Calculated properties

Pt<sub>4</sub>Si<sub>4</sub>Y<sub>3</sub> in Immm / r2SCAN / resistivity times mean free path along worst axis: 23.8 ×10⁻¹⁶ Ω m²
Au<sub>3</sub>Ba<sub>3</sub>In<sub>8</sub> in Immm / r2SCAN / interband ε2 (3 eV): 11 / interband ε2 (5 eV): 4.3